## thortveitite-type In2Ge2O7, pressure: 3 GPa
HSE06@PBE results
theoretical lowest direct bandgap: 3.595 eV
experimental value: In2Ge2O7 (C2/m) at ambient pressure: band gap 4.43 eV

## Sc4Al3Ru (Im-3m)
optB86b-vdW results
formation energy from the elements: -0.51 eV per atom